Relaxed structures from a DFT study of these cases:
- interstitial P in WC (P-6m2)
- a neutral C vacancy in WC (P-6m2)
- P trapped at a vacancy of C in WC (P-6m2)
- a neutral W vacancy in WC (P-6m2)
- P trapped at a vacancy of W in WC (P-6m2)
- P migration by the interstitial mechanism in WC (P-6m2); at rest P takes a site of C and pushes that atom out

They can include metastable forms, forms that only their symmetry keeps from distorting, and reference structures, such as a clean host or a free molecule. Many lattices were held, and may come from another functional. Learned potentials proposed many of the starting structures, and made any amorphous part.

A supercell (64 C, 1 P and 64 W atoms), relaxed in r2SCAN:
129
Lattice="0 0 11.3592 11.6671 0 0 -5.8336 10.104 0" pbc="T T T"
W -1.457 7.576 -0.001
W 1.457 7.576 0
C 2.966 1.693 1.409
C 5.834 1.68 1.408
C 8.701 1.693 1.409
C -1.486 4.236 1.407
C 1.485 4.237 1.406
C 4.39 4.223 1.412
C 7.278 4.222 1.412
C -2.917 6.74 1.414
C -0.001 6.728 1.424
C 2.917 6.741 1.414
C 5.834 6.731 1.412
C -4.367 9.24 1.419
C 4.366 9.24 1.419
C -1.458 9.259 1.421
C 1.457 9.26 1.421
P 0.001 1.719 1.467
W 4.421 2.535 2.836
W 7.248 2.534 2.836
W -0.001 5.036 2.844
W 2.941 5.078 2.839
W 5.835 5.06 2.839
W 8.728 5.077 2.839
W -1.455 7.572 2.84
W 1.454 7.571 2.84
W 4.367 7.557 2.839
W 7.302 7.557 2.839
W -2.893 10.091 2.839
W 0 10.099 2.839
W 2.892 10.091 2.838
W 1.657 2.606 2.854
W 10.013 2.601 2.854
W 5.833 9.961 2.871
C -0.648 1.494 4.247
C 0.649 1.5 4.247
C 3.037 1.685 4.273
C 5.833 1.684 4.265
C 8.629 1.683 4.273
C -1.498 4.219 4.273
C 1.497 4.221 4.273
C 4.394 4.225 4.265
C 7.274 4.224 4.265
C -2.917 6.737 4.265
C -0.001 6.718 4.259
C 2.917 6.737 4.265
C 5.834 6.731 4.265
C -4.348 9.207 4.274
C 4.346 9.205 4.274
C -1.449 9.254 4.259
C 1.446 9.254 4.259
W 4.407 2.534 5.689
W 7.261 2.533 5.69
W 1.567 2.565 5.722
W 10.101 2.561 5.722
W -0.001 5.038 5.681
W 2.933 5.067 5.686
W 5.835 5.06 5.684
W 8.736 5.066 5.686
W -4.37 7.567 5.688
W -1.456 7.572 5.681
W 1.455 7.571 5.681
W 4.371 7.567 5.688
W -2.892 10.091 5.687
W 0 10.1 5.682
W 2.892 10.09 5.687
W 5.834 10.06 5.707
C 0 1.694 7.066
C 2.946 1.685 7.108
C 5.833 1.681 7.11
C 8.722 1.684 7.109
C -1.465 4.228 7.115
C 1.465 4.229 7.115
C 4.382 4.218 7.108
C 7.286 4.218 7.108
C -2.915 6.74 7.105
C -0.001 6.732 7.096
C 2.915 6.741 7.105
C 5.834 6.739 7.107
C -4.362 9.257 7.104
C -1.456 9.259 7.099
C 1.455 9.259 7.099
C 4.362 9.257 7.104
W 0 0.006 8.51
W -1.459 2.526 8.513
W 1.459 2.527 8.513
W 4.385 2.529 8.521
W 7.283 2.529 8.521
W -2.922 5.059 8.52
W 0 5.054 8.517
W 2.923 5.06 8.52
W 5.834 5.058 8.521
W -4.374 7.579 8.52
W -1.457 7.576 8.52
W 1.457 7.576 8.52
W 4.375 7.579 8.52
W -2.909 10.101 8.519
W 0 10.103 8.521
W 2.909 10.1 8.519
C 0 1.685 9.931
C 2.937 1.681 9.925
C 5.833 1.68 9.936
C 8.729 1.679 9.925
C -1.468 4.225 9.926
C 1.467 4.226 9.925
C 4.38 4.215 9.935
C 7.287 4.215 9.935
C -2.916 6.74 9.937
C -0.001 6.731 9.941
C 2.916 6.74 9.937
C 5.834 6.74 9.936
C -4.365 9.255 9.927
C -1.459 9.26 9.941
C 1.458 9.26 9.941
C 4.365 9.255 9.927
W 1.532 2.566 11.306
W 10.136 2.564 11.306
W 5.834 10.04 11.313
W 4.394 2.53 11.352
W 7.274 2.529 11.352
W 0 5.05 11.357
W 2.929 5.067 11.354
W 5.835 5.058 11.356
W 8.74 5.066 11.354
W -4.371 7.572 11.355
W 4.372 7.572 11.354
W -2.912 10.103 11.354
W 0 10.102 11.357
W 2.912 10.102 11.354

A supercell (64 C, 1 P and 64 W atoms), relaxed in r2SCAN:
129
Lattice="0 0 11.3592 11.6671 0 0 -5.8336 10.104 0" pbc="T T T"
P 1.459 0.841 1.419
C -0.093 1.737 1.42
C 3.009 1.738 1.419
C 5.837 1.693 1.419
C 8.746 1.693 1.419
C -1.469 4.208 1.419
C 1.458 4.231 1.419
C 4.385 4.208 1.419
C 7.292 4.209 1.419
C -2.923 6.727 1.419
C -0.003 6.734 1.419
C 2.919 6.734 1.419
C 5.84 6.727 1.419
C -4.375 9.154 1.419
C -1.441 9.251 1.419
C 1.458 9.265 1.419
C 4.356 9.251 1.419
W 5.845 0.001 2.842
W 8.738 0.002 2.842
W 7.292 2.527 2.84
W 5.836 5.049 2.84
W 8.749 5.05 2.84
W -0.008 5.06 2.842
W 2.925 5.06 2.842
W -1.455 7.566 2.842
W 1.458 7.577 2.841
W 4.372 7.566 2.842
W 4.396 2.537 2.858
W 10.188 2.537 2.858
W 1.459 2.627 2.916
W 7.293 7.553 2.858
W -2.829 10.052 2.915
W 5.747 10.052 2.916
C -0.016 1.692 4.276
C 2.932 1.692 4.276
C 5.84 1.686 4.264
C 8.743 1.687 4.264
C -1.465 4.214 4.264
C 1.457 4.239 4.277
C 4.382 4.214 4.264
C 7.292 4.209 4.261
C -2.916 6.727 4.264
C -0.001 6.735 4.261
C 2.918 6.735 4.261
C 5.833 6.727 4.264
C -4.375 9.243 4.276
C -1.433 9.246 4.277
C 4.349 9.247 4.277
C 1.458 9.262 4.261
W 5.84 0.001 5.684
W 8.745 0.001 5.684
W 1.458 2.527 5.695
W 4.378 2.526 5.685
W 7.292 2.527 5.681
W 10.206 2.526 5.685
W 5.836 5.05 5.681
W 8.749 5.05 5.681
W -0.005 5.055 5.684
W 2.922 5.055 5.684
W -1.457 7.571 5.684
W 1.459 7.577 5.68
W 4.375 7.571 5.684
W 7.293 7.574 5.685
W -2.914 10.102 5.695
W 5.832 10.102 5.695
C -0.002 1.684 7.099
C 2.919 1.685 7.099
C 5.836 1.684 7.099
C 8.748 1.685 7.099
C -1.461 4.21 7.099
C 1.459 4.212 7.099
C 4.378 4.21 7.099
C 7.292 4.209 7.099
C -2.917 6.732 7.099
C 0 6.735 7.099
C 2.917 6.735 7.099
C 5.834 6.732 7.099
C -4.375 9.258 7.099
C -1.456 9.26 7.099
C 1.458 9.261 7.099
C 4.373 9.259 7.099
W 5.84 0.001 8.513
W 8.745 0.001 8.513
W 1.459 2.527 8.503
W 4.379 2.526 8.512
W 7.293 2.527 8.516
W 10.206 2.526 8.512
W 5.836 5.05 8.517
W 8.749 5.05 8.516
W -0.005 5.055 8.513
W 2.922 5.055 8.513
W -1.457 7.571 8.513
W 1.459 7.577 8.518
W 4.375 7.571 8.513
W 7.293 7.574 8.512
W -2.914 10.102 8.503
W 5.832 10.102 8.503
C -0.015 1.692 9.922
C 2.932 1.692 9.922
C 5.841 1.686 9.934
C 8.743 1.687 9.934
C -1.465 4.214 9.934
C 1.458 4.239 9.92
C 4.382 4.214 9.934
C 7.292 4.209 9.936
C -2.916 6.727 9.934
C -0.001 6.735 9.936
C 2.918 6.735 9.936
C 5.833 6.727 9.934
C -4.375 9.243 9.922
C -1.433 9.246 9.92
C 4.349 9.247 9.92
C 1.458 9.262 9.936
W 4.396 2.537 11.34
W 10.189 2.537 11.34
W 1.46 2.627 11.282
W 7.293 7.553 11.34
W -2.829 10.052 11.283
W 5.746 10.051 11.282
W 5.845 0.001 11.355
W 8.739 0.002 11.356
W 7.292 2.527 11.357
W 5.837 5.049 11.358
W 8.749 5.05 11.357
W -0.008 5.06 11.356
W 2.925 5.06 11.356
W -1.454 7.566 11.355
W 1.458 7.577 11.357
W 4.372 7.566 11.356

A supercell (64 C, 1 P and 64 W atoms), relaxed in r2SCAN:
129
Lattice="0 0 11.3592 11.6671 0 0 -5.8336 10.104 0" pbc="T T T"
W -1.457 7.576 -0.001
P 0.01 1.687 1.401
C 2.939 1.7 1.422
C 5.832 1.687 1.421
C 8.728 1.699 1.413
C -1.478 4.229 1.416
C 1.485 4.218 1.422
C 4.384 4.212 1.422
C 7.28 4.21 1.421
C -2.918 6.733 1.419
C 0.002 6.732 1.419
C 2.921 6.729 1.421
C 5.831 6.721 1.421
C -4.367 9.233 1.416
C 4.379 9.232 1.413
C -1.459 9.262 1.419
C 1.45 9.256 1.412
W 2.924 -0.001 2.839
W 5.83 -0.001 2.838
W 4.39 2.526 2.842
W 7.281 2.524 2.828
W 10.133 2.625 2.846
W 5.835 5.049 2.842
W 0.005 5.054 2.839
W 2.928 5.059 2.842
W 8.74 5.062 2.84
W -1.457 7.576 2.839
W 1.459 7.572 2.838
W 4.371 7.565 2.828
W 7.298 7.56 2.84
W 5.883 9.984 2.846
W 2.867 10.072 2.794
W 1.534 2.566 2.881
C 10.206 0.838 4.274
C -0.038 1.66 4.271
C 2.927 1.683 4.275
C 5.843 1.685 4.263
C 8.761 1.655 4.277
C -1.462 4.236 4.275
C 1.465 4.216 4.275
C 4.38 4.21 4.264
C 7.289 4.198 4.264
C -2.917 6.733 4.263
C 0.003 6.733 4.258
C 2.924 6.74 4.263
C 5.825 6.735 4.265
C -4.353 9.242 4.275
C -1.458 9.263 4.258
C 1.45 9.255 4.258
C 4.357 9.281 4.279
W 5.83 -0.001 5.681
W 1.457 2.522 5.7
W 4.381 2.524 5.681
W 7.292 2.522 5.695
W -1.46 2.584 5.734
W 5.835 5.049 5.679
W 0.005 5.056 5.684
W 2.922 5.052 5.681
W 8.745 5.055 5.684
W -1.457 7.576 5.68
W 1.459 7.571 5.681
W 4.375 7.574 5.696
W 7.295 7.567 5.684
W -5.782 10.069 5.734
W -2.907 10.102 5.684
W 2.861 10.068 5.732
C 0.005 1.684 7.108
C 2.923 1.687 7.097
C 5.833 1.685 7.097
C 8.742 1.683 7.109
C -1.46 4.222 7.106
C 1.467 4.21 7.096
C 4.378 4.208 7.096
C 7.286 4.207 7.097
C -2.915 6.734 7.1
C 0.002 6.734 7.1
C 2.919 6.73 7.097
C 5.831 6.728 7.097
C -4.363 9.251 7.106
C -1.457 9.26 7.1
C 1.447 9.253 7.107
C 4.373 9.251 7.11
W -1.458 2.525 8.521
W 1.462 2.524 8.512
W 4.381 2.525 8.515
W 7.288 2.524 8.519
W 5.834 5.048 8.518
W 0.004 5.056 8.517
W 2.923 5.052 8.515
W 8.746 5.053 8.518
W -1.457 7.576 8.519
W 1.459 7.572 8.522
W 4.375 7.57 8.519
W 7.294 7.568 8.518
W -5.831 10.099 8.521
W -2.909 10.101 8.517
W -0.002 10.103 8.522
W 2.911 10.098 8.526
C 0.003 1.682 9.928
C 2.938 1.678 9.923
C 5.833 1.682 9.935
C 8.73 1.677 9.924
C -1.463 4.229 9.924
C 1.467 4.227 9.922
C 4.38 4.209 9.934
C 7.287 4.209 9.935
C -2.915 6.734 9.935
C 0.001 6.733 9.941
C 2.917 6.732 9.935
C 5.833 6.728 9.935
C -4.358 9.244 9.924
C 4.362 9.244 9.924
C -1.458 9.26 9.941
C 1.456 9.258 9.941
W 1.537 2.568 11.3
W 10.137 2.566 11.297
W 5.834 10.016 11.297
W 2.916 10.101 11.347
W 4.39 2.527 11.356
W 7.279 2.526 11.353
W 5.834 5.048 11.357
W 0.004 5.051 11.355
W 2.928 5.059 11.356
W 8.741 5.061 11.354
W 1.459 7.572 11.356
W 4.372 7.562 11.353
W 7.298 7.561 11.354
W -2.913 10.103 11.356
W -0.002 10.103 11.356

A supercell (64 C, 1 P and 64 W atoms), relaxed in r2SCAN:
129
Lattice="0 0 11.3592 11.6671 0 0 -5.8336 10.104 0" pbc="T T T"
W 5.834 0.004 0
C 0 1.672 1.402
C 2.925 1.678 1.409
C 5.833 1.688 1.418
C 8.741 1.678 1.409
C -1.462 4.231 1.395
C 1.462 4.23 1.395
C 4.376 4.214 1.418
C 7.291 4.214 1.418
C -2.918 6.735 1.415
C 2.918 6.734 1.415
C 5.834 6.724 1.415
C -0.001 6.768 1.403
C -4.358 9.234 1.397
C 4.358 9.234 1.398
C -1.461 9.267 1.42
C 1.46 9.267 1.42
W 5.834 0.005 2.839
W 1.536 2.533 2.772
W 4.382 2.529 2.837
W 7.285 2.53 2.837
W 10.131 2.534 2.771
W 5.834 5.047 2.839
W -2.915 5.061 2.824
W 0.001 5.147 2.769
W 2.916 5.06 2.824
W -1.463 7.59 2.837
W 1.463 7.589 2.837
W 4.369 7.555 2.838
W 7.3 7.555 2.837
W 5.833 9.983 2.761
W -2.919 10.098 2.837
W 2.919 10.099 2.837
P -0.002 1.554 4.259
C 2.93 1.692 4.259
C 5.833 1.694 4.259
C 8.736 1.693 4.259
C -0.001 3.543 4.262
C -1.438 4.227 4.26
C 1.436 4.225 4.259
C 4.364 4.219 4.259
C 7.302 4.22 4.259
C -2.912 6.726 4.259
C 2.911 6.725 4.259
C 5.833 6.718 4.259
C -0.001 6.762 4.259
C -4.376 9.223 4.259
C 4.375 9.222 4.259
C -1.464 9.269 4.259
C 1.462 9.269 4.259
W 5.834 0.005 5.68
W 1.536 2.533 5.746
W 4.381 2.529 5.681
W 7.286 2.53 5.681
W 10.131 2.534 5.747
W 5.834 5.047 5.679
W -2.915 5.061 5.695
W 2.915 5.06 5.695
W -1.463 7.59 5.682
W 1.463 7.589 5.682
W 4.369 7.555 5.681
W 7.299 7.555 5.681
W -2.919 10.099 5.682
W 2.919 10.099 5.682
W 0.001 5.148 5.75
W 5.834 9.984 5.757
C -0.001 1.672 7.117
C 2.925 1.678 7.109
C 5.833 1.688 7.101
C 8.741 1.678 7.11
C -1.462 4.231 7.124
C 1.461 4.23 7.124
C 4.376 4.214 7.1
C 7.291 4.215 7.1
C -2.918 6.735 7.103
C 2.918 6.735 7.103
C 5.834 6.724 7.103
C -0.001 6.769 7.117
C -4.358 9.235 7.121
C 4.358 9.234 7.121
C -1.461 9.268 7.098
C 1.46 9.268 7.098
W 5.834 0.004 8.519
W -1.457 2.524 8.534
W 1.457 2.523 8.534
W 4.378 2.528 8.522
W 7.29 2.528 8.523
W 5.834 5.048 8.52
W -2.916 5.053 8.525
W 0 5.062 8.534
W 2.917 5.052 8.525
W -1.461 7.585 8.524
W 1.462 7.585 8.524
W 4.374 7.567 8.524
W 7.294 7.567 8.524
W -2.914 10.1 8.525
W 2.915 10.1 8.525
W 5.834 10.096 8.534
C 0 1.681 9.939
C 2.919 1.683 9.939
C 5.834 1.686 9.939
C 8.748 1.683 9.939
C -1.46 4.212 9.939
C 1.46 4.212 9.939
C 4.375 4.208 9.939
C 7.293 4.209 9.939
C -2.916 6.734 9.939
C 0 6.746 9.939
C 2.916 6.734 9.939
C 5.834 6.729 9.939
C -4.372 9.254 9.939
C -1.458 9.266 9.939
C 1.458 9.265 9.939
C 4.372 9.253 9.939
W -1.457 2.524 11.343
W 1.457 2.523 11.343
W 0 5.062 11.344
W 5.834 10.096 11.344
W 4.378 2.528 11.355
W 7.29 2.528 11.355
W 5.834 5.048 11.358
W -2.916 5.053 11.353
W 2.917 5.052 11.353
W -1.461 7.585 11.354
W 1.462 7.585 11.354
W 4.374 7.567 11.354
W 7.294 7.567 11.354
W -2.914 10.1 11.353
W 2.915 10.1 11.353

A supercell (64 C, 1 P and 64 W atoms), relaxed in r2SCAN:
129
Lattice="0 0 11.3592 11.6671 0 0 -5.8336 10.104 0" pbc="T T T"
W 5.832 5.042 -0.001
W 2.918 5.057 -0.001
W 8.748 5.051 0.001
C 4.338 0.892 1.42
P 1.814 1.054 1.42
C -0.042 1.708 1.419
C 5.834 1.661 1.42
C 8.745 1.694 1.42
C -1.468 4.215 1.42
C 1.439 4.236 1.42
C 4.365 4.177 1.42
C 7.287 4.197 1.42
C -2.914 6.739 1.42
C 2.92 6.735 1.42
C 5.835 6.722 1.42
C -0.002 6.754 1.42
C -4.401 9.197 1.42
C -1.434 9.294 1.419
C 1.477 9.262 1.42
C 4.374 9.263 1.419
W 8.757 0.003 2.842
W 5.832 5.042 2.84
W -0.016 5.076 2.842
W 2.918 5.057 2.84
W 8.748 5.051 2.838
W 1.465 7.577 2.843
W 4.377 7.573 2.841
W 4.381 2.544 2.868
W 7.293 2.524 2.852
W 10.194 2.535 2.85
W 1.401 2.642 2.936
W -1.449 7.574 2.854
W 7.289 7.553 2.852
W 0.063 10.082 2.88
W 5.798 10.085 2.871
W -2.899 9.99 2.969
C -0.018 1.696 4.28
C 2.917 1.691 4.276
C 5.84 1.687 4.268
C 8.749 1.691 4.261
C -1.467 4.216 4.262
C 4.37 4.214 4.27
C 7.293 4.206 4.257
C 1.455 4.258 4.292
C -2.913 6.724 4.263
C 0.001 6.739 4.263
C 2.921 6.737 4.26
C 5.833 6.726 4.261
C -4.387 9.24 4.287
C -1.414 9.246 4.303
C 1.479 9.258 4.269
C 4.373 9.259 4.263
W 8.756 0.003 5.684
W 11.663 0 5.69
W 1.457 2.532 5.697
W 4.373 2.524 5.687
W 7.291 2.526 5.683
W 10.203 2.53 5.685
W 5.834 5.047 5.681
W 8.748 5.049 5.68
W -0.006 5.06 5.686
W 2.922 5.061 5.686
W -1.454 7.572 5.687
W 1.465 7.577 5.683
W 4.378 7.576 5.681
W 7.291 7.566 5.686
W -2.915 10.099 5.705
W 0.016 10.102 5.692
C -0.006 1.685 7.099
C 2.918 1.687 7.099
C 5.836 1.686 7.099
C 8.75 1.685 7.099
C -1.463 4.212 7.099
C 1.456 4.218 7.099
C 4.377 4.21 7.099
C 7.291 4.207 7.099
C -2.917 6.73 7.099
C 0.004 6.739 7.099
C 2.921 6.739 7.099
C 5.832 6.731 7.099
C -4.38 9.253 7.099
C -1.449 9.256 7.099
C 1.469 9.26 7.099
C 4.376 9.261 7.099
W 8.756 0.003 8.514
W 11.662 0 8.508
W 1.456 2.532 8.501
W 4.373 2.524 8.511
W 7.291 2.526 8.516
W 10.203 2.53 8.513
W 5.834 5.047 8.517
W 8.748 5.049 8.518
W -0.006 5.06 8.513
W 2.922 5.061 8.512
W -1.454 7.572 8.511
W 1.465 7.577 8.516
W 4.378 7.576 8.517
W 7.291 7.566 8.512
W -2.915 10.099 8.493
W 0.016 10.102 8.507
C -0.019 1.696 9.918
C 2.917 1.69 9.922
C 5.84 1.687 9.931
C 8.749 1.691 9.938
C -1.467 4.216 9.936
C 4.37 4.213 9.929
C 7.293 4.206 9.942
C 1.455 4.258 9.906
C -2.913 6.724 9.935
C 0.001 6.739 9.935
C 2.921 6.737 9.938
C 5.832 6.725 9.937
C -4.387 9.239 9.912
C -1.415 9.246 9.896
C 1.479 9.258 9.93
C 4.373 9.259 9.935
W -2.9 9.99 11.229
W 4.38 2.544 11.331
W 7.293 2.524 11.347
W 10.193 2.535 11.348
W 1.401 2.642 11.262
W -1.449 7.574 11.345
W 7.289 7.553 11.346
W 0.063 10.082 11.318
W 5.798 10.085 11.327
W 8.756 0.003 11.356
W -0.017 5.076 11.357
W 1.465 7.577 11.356
W 4.377 7.573 11.357

A supercell (64 C, 1 P and 64 W atoms), relaxed in r2SCAN:
129
Lattice="0 0 11.3592 11.6671 0 0 -5.8336 10.104 0" pbc="T T T"
W 7.336 2.526 0.002
W -2.916 5.051 0
W -0.025 5.097 0.003
W 5.858 5.088 0.003
W -1.432 7.532 0.004
W 1.467 7.581 0
W 4.376 7.577 -0.001
W 2.918 10.102 -0.001
C 2.966 1.709 0.104
P 1.762 1.016 1.319
C 5.837 1.693 1.412
C 8.746 1.68 1.434
C -1.475 4.215 1.436
C 1.437 4.244 1.425
C 4.387 4.206 1.412
C 7.299 4.212 1.427
C -2.92 6.717 1.435
C 0.013 6.742 1.436
C 2.922 6.737 1.42
C 5.829 6.731 1.435
C -1.44 9.225 1.425
C 1.463 9.264 1.419
C 4.369 9.257 1.42
C -0.102 1.694 1.451
C -4.418 9.166 1.45
W 5.831 0.006 2.839
W 4.389 2.531 2.844
W 7.29 2.524 2.843
W 2.923 5.043 2.839
W 5.834 5.047 2.844
W 8.747 5.048 2.846
W -0.012 5.067 2.849
W -1.45 7.558 2.849
W 1.463 7.579 2.845
W 4.372 7.571 2.845
W 2.91 10.103 2.845
W 10.182 2.532 2.86
W 1.405 2.599 2.926
W 7.285 7.549 2.861
W -2.879 10.019 2.925
W 5.79 10.078 2.881
C -0.02 1.688 4.28
C 2.921 1.686 4.253
C 5.828 1.691 4.255
C 8.741 1.682 4.264
C -1.467 4.213 4.27
C 1.455 4.24 4.282
C 4.38 4.199 4.255
C 7.286 4.204 4.262
C -2.917 6.725 4.27
C 0.003 6.736 4.267
C 2.919 6.73 4.261
C 5.829 6.727 4.265
C -4.38 9.243 4.28
C -1.433 9.243 4.282
C 1.455 9.264 4.261
C 4.368 9.257 4.267
W 5.838 0 5.681
W 8.748 0.001 5.681
W 1.458 2.525 5.7
W 4.37 2.521 5.68
W 7.289 2.525 5.678
W 10.202 2.526 5.685
W 5.834 5.046 5.678
W 8.747 5.048 5.68
W -0.005 5.054 5.684
W 2.921 5.052 5.681
W -1.457 7.57 5.684
W 1.461 7.577 5.679
W 4.376 7.573 5.681
W 7.291 7.569 5.685
W -2.917 10.101 5.7
W 5.831 10.101 5.694
C -0.007 1.684 7.102
C 2.918 1.683 7.126
C 5.837 1.685 7.096
C 8.749 1.68 7.095
C -1.463 4.211 7.096
C 1.456 4.218 7.1
C 4.38 4.209 7.096
C 7.291 4.207 7.093
C -2.917 6.73 7.095
C 0.004 6.737 7.097
C 2.919 6.736 7.096
C 5.831 6.734 7.095
C -4.378 9.254 7.102
C -1.452 9.253 7.1
C 1.461 9.261 7.096
C 4.376 9.261 7.099
W 8.753 -0.001 8.514
W 1.442 2.539 8.507
W 4.389 2.531 8.512
W 7.302 2.527 8.508
W 10.195 2.528 8.508
W 8.75 5.05 8.515
W -0.007 5.064 8.509
W 2.926 5.064 8.507
W 5.841 5.057 8.508
W -1.45 7.563 8.509
W 1.464 7.579 8.515
W 4.378 7.578 8.514
W 7.289 7.563 8.508
W -2.912 10.082 8.507
W 0.016 10.103 8.507
W 5.828 10.1 8.508
C -0.052 1.695 9.902
C 5.892 1.68 9.913
C 8.751 1.681 9.928
C -1.471 4.219 9.928
C 7.303 4.215 9.932
C 1.457 4.286 9.898
C 4.403 4.261 9.914
C -2.915 6.72 9.928
C 0.008 6.74 9.925
C 2.922 6.745 9.937
C 5.833 6.736 9.927
C -4.391 9.209 9.901
C -1.394 9.222 9.899
C 1.47 9.261 9.937
C 4.369 9.257 9.933
C 2.917 1.684 9.956
W 1.226 2.731 11.253
W 4.595 2.651 11.288
W -2.858 9.797 11.253
W 5.798 10.082 11.339
W 10.165 2.534 11.355
W 2.926 5.081 11.356
W 7.278 7.533 11.356
W 0.03 10.095 11.356

A supercell (63 C, 1 P and 64 W atoms), relaxed in r2SCAN:
128
Lattice="0 0 11.3592 11.6671 0 0 -5.8336 10.104 0" pbc="T T T"
W -1.458 7.577 -0.001
W 1.459 7.577 0
W 0 10.102 -0.001
P 0.001 1.683 1.419
C 2.934 1.695 1.42
C 5.833 1.683 1.42
C 8.733 1.695 1.42
C -1.478 4.217 1.419
C 1.477 4.218 1.42
C 4.382 4.213 1.42
C 7.285 4.213 1.42
C -2.917 6.735 1.42
C 0 6.732 1.42
C 2.917 6.735 1.42
C 5.833 6.726 1.42
C -4.378 9.24 1.42
C 4.377 9.24 1.42
C -1.461 9.262 1.42
C 1.46 9.262 1.42
W 4.388 2.526 2.842
W 7.281 2.526 2.842
W 0 5.051 2.841
W 2.925 5.061 2.842
W 5.834 5.05 2.841
W 8.744 5.06 2.842
W -1.458 7.577 2.84
W 1.459 7.577 2.84
W 4.371 7.565 2.842
W 7.297 7.565 2.842
W -2.916 10.102 2.841
W 0 10.102 2.84
W 2.917 10.102 2.841
W 1.532 2.567 2.895
W 10.137 2.566 2.895
W 5.833 10.018 2.895
C 0 1.683 4.273
C 2.935 1.678 4.275
C 5.833 1.681 4.263
C 8.731 1.678 4.275
C -1.464 4.228 4.275
C 1.463 4.228 4.275
C 4.379 4.211 4.264
C 7.288 4.211 4.264
C -2.916 6.736 4.263
C 0 6.734 4.258
C 2.915 6.736 4.263
C 5.833 6.731 4.264
C -4.362 9.247 4.275
C 4.361 9.247 4.275
C -1.459 9.261 4.258
C 1.458 9.261 4.258
W -1.459 2.525 5.689
W 1.46 2.525 5.689
W 4.38 2.525 5.683
W 7.288 2.525 5.683
W -2.919 5.054 5.683
W 0 5.056 5.684
W 2.92 5.054 5.683
W 5.834 5.051 5.681
W -4.373 7.573 5.683
W -1.458 7.577 5.679
W 1.458 7.577 5.679
W 4.374 7.573 5.683
W -2.912 10.1 5.684
W 0 10.102 5.679
W 2.913 10.1 5.684
W 5.834 10.101 5.689
C 0 1.683 7.099
C 2.92 1.682 7.099
C 5.833 1.681 7.099
C 8.746 1.681 7.099
C -1.459 4.213 7.099
C 1.459 4.213 7.099
C 4.376 4.21 7.099
C 7.291 4.21 7.099
C -2.915 6.736 7.099
C 0 6.737 7.099
C 2.915 6.736 7.099
C 5.833 6.734 7.099
C -4.372 9.258 7.099
C -1.457 9.26 7.099
C 1.456 9.26 7.099
C 4.372 9.258 7.099
W -1.459 2.525 8.509
W 1.46 2.526 8.509
W 4.38 2.525 8.515
W 7.288 2.525 8.515
W -2.919 5.054 8.516
W 0 5.056 8.514
W 2.92 5.054 8.515
W 5.834 5.051 8.518
W -1.458 7.577 8.519
W 1.458 7.577 8.519
W 4.374 7.573 8.515
W 7.294 7.573 8.515
W -2.912 10.1 8.514
W 0 10.102 8.519
W 2.912 10.1 8.514
W 5.834 10.102 8.509
C 0 1.683 9.926
C 2.935 1.678 9.924
C 5.833 1.681 9.936
C 8.731 1.678 9.924
C -1.464 4.228 9.924
C 1.463 4.228 9.923
C 4.378 4.211 9.935
C 7.288 4.211 9.935
C -2.916 6.736 9.936
C 0 6.734 9.941
C 2.915 6.736 9.936
C 5.833 6.731 9.935
C -4.362 9.247 9.924
C 4.361 9.247 9.923
C -1.459 9.261 9.941
C 1.458 9.261 9.941
W 1.532 2.567 11.304
W 10.137 2.566 11.303
W 5.833 10.018 11.304
W 4.388 2.526 11.357
W 7.28 2.526 11.357
W 0 5.051 11.358
W 2.925 5.061 11.357
W 5.834 5.051 11.357
W 8.744 5.06 11.357
W 4.371 7.565 11.357
W 7.297 7.565 11.357
W -2.916 10.102 11.358
W 2.917 10.102 11.358
